Hf4ZnGaN2 (space group P-6m2), +3% uniaxial strain along [11-20], other dimensions held
functional: PET-OMAD-S (machine-learned potential)
energy relative to the unstrained cell: 10.29 meV/atom
uniaxial stress, positive in tension: 7.019 GPa